DFT results

Formula; Case; Method; Number of vacant S sites left; Number of vacant W sites left; Number of atoms left out of place (interstitial, shifted or on another element's site); Number of atoms that took a like atom's site; Final distance of the struck atom from its site [Å]
WS2; recoiling S atom, 2H polytype, bonded to 3 W, 150-atom cell at 0 K, at r2SCAN+rVV10's lattice, kicked along [-0.11 -0.89 1 -0.55], 104° from pointing at a bonded neighbour, on a line that passes 1.1 Å from the S atom 4.7 Å ahead, one trajectory after a recoil of 15.7 eV; r2SCAN molecular dynamics; 1; 0.00; 2; 0.00; 5.1